DFT results

1. CoAl [Pm-3m], freestanding [100]-oriented nanowire, 2.11 nm in diameter,, longitudinal transport at 300 K, one 88-atom Al44Co44 unit per period, from projections onto atom-centered spheres: DFT (PBEsol) (remark: another spin state competes) ballistic conductance projected onto the under-coordinated atoms, normalised to the total 60.0 %
2. TiSi2 [Fddd], freestanding (111) thin film (t = 0.87 nm), cell setting a shortest and c longest, 14 layers thick, Si termination top and bottom with the cut 0.28 Å above the next Si layer, ordered adsorbed F at 4.4 nm⁻² on the top side only, 300 K, current flowing along [1-10], decomposed by projecting onto atomic spheres: r2SCAN meta-GGA relative contribution of atomic layer 12 from the top (silicon) to the ballistic conductance 3.8 %, relative contribution of atomic layer 13 from the top (silicon) to the ballistic conductance 4.2 %, relative contribution of atomic layer 14 from the top (silicon) to the ballistic conductance 3.5 %
3. Al3Ir [P63/mmc], freestanding [10-10]-oriented nanowire, 0.79 nm in diameter,, longitudinal transport at 300 K, one 24-atom Al18Ir6 unit per period, from projections onto atom-centered spheres: r2SCAN meta-GGA ballistic conductance projected onto the under-coordinated atoms, normalised to the total 97.0 %
4. ZrSi2 [Cmcm], freestanding [100]-oriented nanowire, 1.32 nm in diameter,, longitudinal transport at 300 K, one 30-atom Zr10Si20 unit per period, from projections onto atom-centered spheres: r2SCAN meta-GGA (remark: partly reconstructed from the ideal cut) ballistic conductance projected onto the under-coordinated atoms, normalised to the total 77.0 %